First-principles data

At the r²SCAN+rVV10 level, magnesium pyrosulfate in P-1 shows a ΔHf of -1.8 eV atom⁻¹.